When ordered Ge0.625Si0.375 (space group Cm, monoclinic) (uniaxial strain ε = -3% along [010]) is calculated with Tersoff (force field), the E_strained − E_unstrained is 8.671 meV/atom and the axial stress under uniaxial loading (tensile positive) is -4.200 GPa.